First-principles data

## RhSn (space group Pnma), +1.2% biaxial strain in the (100) plane
r2SCAN meta-GGA results
maximum first-shell Rh–neighbour separation r_max: 2.905 angstrom
out-of-plane strain normal to (100): -1.119 %

## RhLiZnGa (space group Pm, #6), ε_[001] = +2.25%, uniaxial
r2SCAN meta-GGA results
remark: doubtful: the cell may not be fully relaxed
maximum first-shell Rh–neighbour separation r_max: 3.273 angstrom

## Rh5Al3 (space group Cmmm, #65)
r2SCAN meta-GGA results
maximum first-shell Rh–neighbour separation r_max: 3.187 angstrom

## Ru5Rh (space group C2/m, #12), (001) in-plane biaxial strain of +2.4%
r2SCAN meta-GGA results
maximum first-shell Rh–neighbour separation r_max: 2.766 angstrom
out-of-plane strain normal to (001): -1.757 %

## Sc2CoRh3Sn2 (space group Fmmm, #69), ε_[100] = +3%, uniaxial
r2SCAN meta-GGA results
maximum first-shell Rh–neighbour separation r_max: 3.003 angstrom
average strain perpendicular to the loading direction: -1.052 %

## Cr3Rh13 (space group Amm2, #38)
DFT (PBEsol) results
maximum first-shell Rh–neighbour separation r_max: 2.751 angstrom

## MgLu3Rh3Cu2 (space group Amm2, #38), (001) in-plane biaxial strain of +1.6%
r2SCAN meta-GGA results
maximum first-shell Rh–neighbour separation r_max: 2.935 angstrom
out-of-plane strain normal to (001): -1.775 %

## Rh3AgCu2Al2 (space group Pmmm, #47)
r2SCAN meta-GGA results
maximum first-shell Rh–neighbour separation r_max: 2.635 angstrom

## LaSmRh4Si4 (space group Cmmm, #65), (010) in-plane biaxial strain of +1%
DFT (PBEsol) results
maximum first-shell Rh–neighbour separation r_max: 2.404 angstrom
out-of-plane strain normal to (010): -0.822 %

## Sc3CoRh2Pt6 (space group C2/m, #12), (001) in-plane biaxial strain of -2.4%
r2SCAN meta-GGA results
maximum first-shell Rh–neighbour separation r_max: 2.855 angstrom
out-of-plane strain normal to (001): 1.555 %

## Co2RhNi2Al5 (space group Amm2), -0.5% biaxial strain in the (010) plane
r2SCAN meta-GGA results
maximum first-shell Rh–neighbour separation r_max: 2.900 angstrom
out-of-plane strain normal to (010): 0.295 %

## RhSn2 (space group Cmce, #64), (010) in-plane biaxial strain of -1%
r2SCAN meta-GGA results
maximum first-shell Rh–neighbour separation r_max: 2.885 angstrom
out-of-plane strain normal to (010): 0.788 %

## Ba2Mn2Rh2As3P (space group C2, #5), under 3 GPa
r2SCAN meta-GGA results
maximum first-shell Rh–neighbour separation r_max: 2.378 angstrom
dilatation ΔV/V: -3.396 %

## IrRh3Al12 (space group Imm2, #44)
r2SCAN meta-GGA results
maximum first-shell Rh–neighbour separation r_max: 2.801 angstrom

## Rh3ReAs4 (space group Pm, #6), (001) in-plane biaxial strain of -2%
r2SCAN meta-GGA results
maximum first-shell Rh–neighbour separation r_max: 3.104 angstrom
out-of-plane strain normal to (001): 2.265 %

## Rh3Pt4 (space group Immm, #71), under 4 GPa
r2SCAN meta-GGA results
maximum first-shell Rh–neighbour separation r_max: 2.783 angstrom
dilatation ΔV/V: -1.389 %

## VRh (space group Cmmm, #65), (001) in-plane biaxial strain of -2%
r2SCAN meta-GGA results
maximum first-shell Rh–neighbour separation r_max: 2.850 angstrom
out-of-plane strain normal to (001): 1.690 %